r2SCAN+rVV10 predicts that P3̄m1 Ta₂C (0001)/Fm3̄m TaN (100) has an interfacial work of separation of 3.85 J/m2, a minimum atom–atom distance between film and substrate of 2.25 Å and a junction contact potential of 1.97 eV.